Calculated properties

ScHf3N4 (space group Pm-3m, #221), dilute-limit C incorporation; PBEsol; heat of solution of carbon on the nitrogen sublattice: -2.03 eV; ΔH_sol(C on N site) at saturation: -0.05 eV; relaxation volume of C on the N site: 2.0 Å³
ε-tantalum nitride (space group P-62m, #189), dilute-limit C incorporation; r2SCAN; heat of solution of carbon on the nitrogen sublattice: -0.93 eV; ΔH_sol(C on N site) at saturation: 0.06 eV; relaxation volume of C on the N site: 1.0 Å³
Ti5Sn2N3 (space group R-3m), dilute C solute; r2SCAN; heat of solution of carbon on the nitrogen sublattice: -1.88 eV; ΔH_sol(C on N site) at saturation: -0.12 eV; relaxation volume of C on the N site: 1.2 Å³
TiNbN2 (space group P4/mmm, #123), dilute-limit C incorporation; r2SCAN; heat of solution of carbon on the nitrogen sublattice: -1.24 eV; ΔH_sol(C on N site) at saturation: -0.43 eV; relaxation volume of C on the N site: 1.5 Å³
Hf2InN (space group P63/mmc, #194), dilute-limit C incorporation; r2SCAN; heat of solution of carbon on the nitrogen sublattice: -2.70 eV; ΔH_sol(C on N site) at saturation: -0.20 eV; relaxation volume of C on the N site: 2.6 Å³
HfTi4N6 (space group Cmcm, #63), dilute-limit C incorporation; LDA; heat of solution of carbon on the nitrogen sublattice: 2.50 eV; ΔH_sol(C on N site) at saturation: 2.93 eV; relaxation volume of C on the N site: 1.0 Å³
Zr2TiN3 (space group Immm, #71), dilute-limit C incorporation; r2SCAN; heat of solution of carbon on the nitrogen sublattice: -1.35 eV; ΔH_sol(C on N site) at saturation: -0.08 eV; relaxation volume of C on the N site: 1.9 Å³
delta′-niobium nitride, dilute-limit C incorporation; r2SCAN; heat of solution of carbon on the nitrogen sublattice: -0.72 eV; ΔH_sol(C on N site) at saturation: 0.03 eV; relaxation volume of C on the N site: 0.8 Å³